Simulation summary

| compound | space group | system | functional | result |
|---|---|---|---|---|
| yttrium germanide YGe | #62 | aluminum substitutional on germanium (AlGe), sublattice concentration 1/16 | DFT (r2SCAN) | density of states within about 0.4 eV of the Fermi level 0.458 states/eV per atom |
| lanthanum scandium carbide LaScC | #59 | - | DFT-PBEsol | lowest optical phonon at the zone centre (negative if imaginary) 69.35 cm⁻¹ |
| Hf6PdIn2 intermetallic | #189 | - | DFT (r2SCAN) | density of states within about 0.4 eV of the Fermi level 0.854 states/eV per atom |
| scandium platinum zinc silicide Sc2Pt4ZnSi3 | #115 | neutral platinum self-interstitial (Pt_i), 30-atom supercell | DFT-PBEsol | density of states within about 0.4 eV of the Fermi level 0.558 states/eV per atom |